Computed values

* BN [P6_3/mmc], layered hexagonal structure, uniaxial tension along [10-10], other stresses relaxed: r2SCAN+rVV10 distance between the B-N neighbours that the load stretches most (at 12.5% tensile strain) 1.632 Å, distance between the B-N neighbours that the load stretches most (at 15% tensile strain) 1.688 Å, distance between the B-N neighbours that the load stretches most (at 17.5% tensile strain) 1.756 Å, distance between the B-N neighbours that the load stretches most (at 20% tensile strain) 1.830 Å, distance between the B-N neighbours that the load stretches most (at 22.5% tensile strain) 1.919 Å